Computed values

According to HISS, LiZn2GaPb [I-4m2] has a density of states within about 0.2 eV of the Fermi energy of 0.229 states/eV per atom.
According to HSE06, Ti2VSi3 [Amm2] (at 12 GPa) has a volume of 12.9 Å³/atom.
At the PBEsol+DMFT level, BaNiZnCl6 [P312] shows a highest long-lived on-site d-electron moment in the paramagnetic (PM) phase of 1.880 μ_B and a maximum instantaneous local moment of a d shell of 1.912 μ_B.
At the r2SCAN level, Ca2IrCuN2 [Pmmm] shows a volume of 15.9 Å³/atom.